| Compound | Space group | Case | Method | Remark | Result |
|---|---|---|---|---|---|
| Ir | Fm-3m | Re on Ir's site at the 1/2⟨110⟩ 60° dislocation, Burgers vector 1/2⟨110⟩, line along ⟨110⟩, glide plane (111), one defect per 8.1 Å of line | r2SCAN on PBEsol geometries | this method missed its lab check in other metals | E<sub>b</sub> to the dislocation, positive if attractive 0.16 eV |
| Rh (rhodium) | No. 225 | Rh-site Ge impurity at the 60° dislocation (b = 1/2⟨110⟩), 1/2⟨110⟩(111) slip system, dislocation line along ⟨110⟩, one defect every 8.0 Å along the dislocation | r2SCAN on PBEsol geometries | this method missed its lab check in other metals | E<sub>b</sub> to the dislocation, positive if attractive 0.40 eV |
| Mo | Im-3m | interstitial Cl at the 1/2⟨111⟩ screw dislocation, Burgers vector 1/2⟨111⟩, line along ⟨111⟩, one defect per 8.1 Å of line | r2SCAN on PBEsol geometries | this method missed its lab check in other metals | E<sub>b</sub> to the dislocation, positive if attractive 3.51 eV |
| SiC (silicon carbide) | No. 186 | Sn dopant on the Si sublattice at the C core of the 90° Shockley partial on the basal plane, 4H polytype, Burgers vector 1/3⟨1-100⟩, line along ⟨11-20⟩, glide plane (0001), core structure: glide set, with the double-period reconstruction, one defect per 12.3 Å of line | HSE06 on r2SCAN geometries | the same calculation in r2SCAN missed its lab check in Si | E<sub>b</sub> to the dislocation (E<sub>b</sub> > 0 attractive), E<sub>F</sub> − E<sub>VBM</sub> = 0.49 eV 0.96 eV; E<sub>b</sub> to the dislocation (E<sub>b</sub> > 0 attractive), E<sub>F</sub> − E<sub>VBM</sub> = 2.91 eV 0.96 eV |
| Si (silicon) | No. 227 | B_i at the interstitial-type Frank partial, Burgers vector 1/3⟨111⟩, line along ⟨110⟩, fault plane (111), core structure: 5/7 ring, with every atom fourfold, one defect per 15.4 Å of line | dielectric-dependent r2SCAN hybrid on r2SCAN geometries | the same calculation in r2SCAN missed its lab check | E<sub>b</sub> to the dislocation (E<sub>b</sub> > 0 attractive), E<sub>F</sub> at midgap, q<sub>core</sub> = -1, q<sub>bulk</sub> = +1 2.32 eV |
| Al (aluminum) | No. 225 | Al-site Ti impurity at the edge dislocation (b = 1/2⟨110⟩), 1/2⟨110⟩(111) slip system, dislocation line along ⟨112⟩, one defect every 9.8 Å along the dislocation | r2SCAN on PBEsol geometries | this method missed its lab check; only the best place tried, as it's hardly bound or is repelled | E<sub>b</sub> to the dislocation, positive if attractive 0.00 eV |
| W (tungsten) | No. 229 | P solute substituting for W at the 71° mixed dislocation with Burgers vector 1/2⟨111⟩, 1/2⟨111⟩(110) slip system, dislocation line along ⟨111⟩, one defect every 8.2 Å along the dislocation | GGA-PBEsol | the same calculation in r2SCAN missed its lab check | E<sub>b</sub> to the dislocation, positive if attractive 1.98 eV |
| GaN (gallium nitride) | No. 186 | Li_i at the ⟨c⟩ screw threading dislocation core, b = [0001], line direction [0001], lowest-energy core found, one defect every 10.4 Å along the line | HSE06 on r2SCAN geometries | the same calculation in r2SCAN missed its lab check in Si | E<sub>b</sub> to the dislocation (E<sub>b</sub> > 0 attractive), E<sub>F</sub> − E<sub>VBM</sub> = 1.36 eV 1.02 eV; E<sub>b</sub> to the dislocation (E<sub>b</sub> > 0 attractive), E<sub>F</sub> − E<sub>VBM</sub> = 3.07 eV 2.72 eV |
| Ge (germanium) | No. 227 | Sn_Ge at the perfect screw dislocation, Burgers vector 1/2⟨110⟩, line along ⟨110⟩, core structure: glide set, reconstructed with a double period, one defect per 16.1 Å of line | r²SCAN | this method missed its lab check in Si | E<sub>b</sub> to the dislocation (E<sub>b</sub> > 0 attractive), E<sub>F</sub> − E<sub>VBM</sub> = 0.05 eV 0.21 eV; E<sub>b</sub> to the dislocation (E<sub>b</sub> > 0 attractive), E<sub>F</sub> − E<sub>VBM</sub> = 0.15 eV 0.21 eV |
| Cu (copper) | No. 225 | Cu-site Pt impurity at the edge dislocation (b = 1/2⟨110⟩), 1/2⟨110⟩(111) slip system, dislocation line along ⟨112⟩, one defect every 8.7 Å along the dislocation | GGA-PBEsol | the same calculation in r2SCAN missed its lab check | E<sub>b</sub> to the dislocation, positive if attractive 0.15 eV |
| GaAs (gallium arsenide) | No. 216 | Ga-site Mg at the Ga core of the 90° Lomer dislocation, Burgers vector 1/2⟨110⟩, line along ⟨110⟩, glide plane (001), core structure: 5/7 ring, one defect per 16.0 Å of line | HSE06 on r2SCAN geometries | the same calculation in r2SCAN missed its lab check in Si; includes the potential of a charged line, which depends on the cell; the crystal between the cell's cores is strongly sheared | E<sub>b</sub> to the dislocation (E<sub>b</sub> > 0 attractive), E<sub>F</sub> − E<sub>VBM</sub> = 0.28 eV 0.42 eV; E<sub>b</sub> to the dislocation (E<sub>b</sub> > 0 attractive), E<sub>F</sub> − E<sub>VBM</sub> = 0.69 eV 0.42 eV |
| Ru | P63/mmc | Sc on Ru's site at the prismatic ⟨a⟩ edge dislocation, Burgers vector 1/3⟨11-20⟩, line along [0001], glide plane (1-100), one defect per 8.5 Å of line | GGA-PBEsol | the same calculation in r2SCAN missed its lab check in other metals | E<sub>b</sub> to the dislocation, positive if attractive 2.34 eV |